DFT results

formula; symmetry; system; functional; remark; result
fluorinated β-phase Ga₂O₃(010) with 11.6 F per square nanometre; -; top Ga atom (originally bonded to 3 F and 2 O) carrying 2 NH2 (the surface has 2 F fewer), 1.37 nm² supercell; r2SCAN+rVV10; the surface is metastable, as it has a lower form; "Bader charge of the Ga atom 1.94 e; total Bader charge of the ligands -0.91 e; displacement of the Ga atom toward the vacuum 0.07 Å; length of the shortest bond between Ga and a surface atom 1.86 Å; number of remaining Ga–surface bonds 3"
MgZnO2; Pmc21; Ga on Mg's site, an ordered alloy; r2SCAN; -; QTAIM charge of the Ga atom with the defect in the +1 charge state 1.91 e
GaF3(01-12) at its sixfold site; -; top Ga atom (originally bonded to 6 F) carrying 3 C2H5 (the surface has 3 F fewer), 2.01 nm² cell; r2SCAN+rVV10; a state may be metastable; "Bader charge of the Ga atom 1.39 e; total Bader charge of the ligands -0.80 e; displacement of the Ga atom toward the vacuum 2.68 Å; length of the shortest bond between Ga and a surface atom 2.01 Å; number of remaining Ga–surface bonds 1"